Calculated properties

Compound; Symmetry; Functional; Remark; Result
Ni3(HNO3)2(NO3)6; P21/c; r²SCAN+U+rVV10; the magnetic order is undecided; "max. atomic moment 1.72 μ_B; saturation magnetisation μ_0M_s 0.17 T; energetic preference for ferromagnetism over the lowest-lying alternative ordering 0.0 meV per magnetic atom"
K1 Mo1 Pb4 Sn10 Te16; #123; r²SCAN+rVV10; the magnetic order is undecided; "max. atomic moment 2.29 μ_B; saturation magnetisation μ_0M_s 0.03 T; magnitude of the spin polarisation of the Fermi-level density of states 100 %"
Bi6 N8 O32 Rh1 Th1; #8; r²SCAN+rVV10; the magnetic order is undecided; "max. atomic moment 2.19 μ_B; saturation magnetisation μ_0M_s 0.06 T; energetic preference for ferromagnetism over the lowest-lying alternative ordering 0.0 meV per magnetic atom"
Ag8 F48 Mn7 Po1; #1; DFT-r2SCAN; the magnetic order is undecided; "max. atomic moment 2.38 μ_B; energetic preference for ferromagnetism over the lowest-lying alternative ordering 1 meV per magnetic atom"